compound	space group	method	result
B2 AuMg	Pm$\bar{3}$m	DFT-r2SCAN	shear modulus G 33 GPa; elastic modulus (E) 90 GPa
monoclinic In$_3$Na (11$\bar{2}$)	C2/m	DFT-r2SCAN	γ$_{surf}$ 0.46 J m⁻²